Computed values

With r²SCAN, we obtain for ordered Ga0.25Al0.75N in P-43m, no. 215 a G-modulus of 126 GPa and a Young modulus of 315 GPa.
With r²SCAN, we obtain for antiperovskite Lu3InN in Pm-3m, no. 221 a G-modulus of 80 GPa and a Young modulus of 190 GPa.
In the lab, MnF2 (rutile, P42/mnm) shows a shear modulus of 31.65 GPa (300 K, Hill average of single-crystal constants, pulse ultrasonic). With r²SCAN, we obtain for manganese difluoride in Pa-3, no. 205 a G-modulus of 38 GPa and a Young modulus of 103 GPa.
With r2SCAN+U, we obtain for ErBiV2W2O12 in P21, no. 4 a G-modulus of 86 GPa and a Young modulus of 220 GPa.